First-principles data

PBE predicts that HfTi3Si4 (No. 6) (uniaxially strained by +1% along [010]) has a mean density of states in a window of roughly ±0.2 eV centred on E_F of 0.296 states/eV per atom, an elastic strain energy of 0.841 meV per atom and a uniaxial stress (+ tensile, − compressive) of 1.974 GPa.
PBE gives Ag2CuAl2 (No. 71) ((001) biaxial strain, ε = +1%) a mean density of states in a window of roughly ±0.2 eV centred on E_F of 0.298 states/eV per atom, an elastic strain energy of 1.623 meV per atom and a half-trace of the in-plane stress tensor (compression negative) of 1.635 GPa.